Task: estimate the r2SCAN+rVV10 result for the reaction La-O + HCl → La-Cl + H-O of one molecule with one La-O bond in La$_2$Si$_2$O$_7$ (amorphous) (mean over 3 typical bonds) (remark: this method missed its lab check on reaction energies; a learned potential made the glass; the search is unsure in glasses with a metal; at some sites the attacked bond doesn't fully break; at some sites it includes a lasting rearrangement of the glass).
Answer: ΔE$_{rxn}$ (vs. free molecule + empty glass, negative = favourable) -0.15 eV

Task: estimate the r2SCAN+rVV10//rev-vdW-DF2 result for the reaction Cu(hfac)(cod)* + O* → Cu(hfac)* + cyclo[CH(O)CH2CH2CHCHCH2CH2CH]* on Cu(111) (cod: 1,5-cyclooctadiene, hfac: hexafluoroacetylacetonate) (remark: this method puts whole depositions too far uphill).
Answer: reaction energy at infinite separation of the adsorbed species 0.14 eV

Task: estimate the r2SCAN+rVV10//rev-vdW-DF2 result for the reaction NiCl2* + Zn* → NiCl* + ZnCl* on Ni(111) (remark: this method puts whole depositions too far uphill).
Answer: reaction energy at infinite separation of the adsorbed species 0.32 eV

Q: What does optB88-vdW//rev-vdW-DF2 give for formation of cyclo[C(CH$_3$)CCCHCH(O)]* and H* from cyclo[C(CH$_3$)CH(O)CHCCH]* on the Ir(100) facet (remark: not checked against measurements)?
A: The reaction energy at infinite separation of the adsorbed species is -0.05 eV.

Q: What does RPBE//rev-vdW-DF2 give for the reaction H2* → 2 H* on Mo(321) precovered with 3.6 N(CH3)2 per nm² (1.11 nm² cell) (remark: not checked against measurements; an adsorbed state may be short-lived; it may split as it lands)?
A: The reaction energy at infinite separation of the adsorbed species is -1.30 eV.

Q: What does RPBE//rev-vdW-DF2 give for the reaction WO(C2H4)Cl3* → WOCl3* + C2H4* on W(110) (remark: this method puts whole depositions too far uphill)?
A: The reaction energy at infinite separation of the adsorbed species is -1.13 eV.

Task: estimate the HSE06-D3(BJ)//r2SCAN+rVV10 result for the reaction O-H* + SiH2Cl2 → O-SiH2Cl* + HCl (first ligand exchange) on β-Ga$_2$O$_3$(010) slab hydroxylated with 5.8 terminal and 5.8 bridging OH per nm² (1.37 nm² cell) (remark: not checked against measurements; other bonds change too).
Answer: reaction energy after byproduct desorption, relative to the separated reactants -0.25 eV, reaction energy ΔE from non-interacting reactants to adsorbed products, desorption not included -0.59 eV and energy of desorption of the volatile reaction product 0.34 eV

Task: estimate the PBE0-D3(BJ) on r2SCAN+rVV10 geometries result for the reaction Si-O + HBr → Si-Br + H-O of one molecule with one Si-O bond in Si$_4$O$_5$N$_2$ (amorphous) (mean over 3 typical bonds) (remark: the same calculation in r2SCAN+rVV10 missed its lab check on reaction energies; a learned potential made the glass; at some sites the attacked bond doesn't fully break).
Answer: ΔE$_{rxn}$ (vs. free molecule + empty glass, negative = favourable) 1.58 eV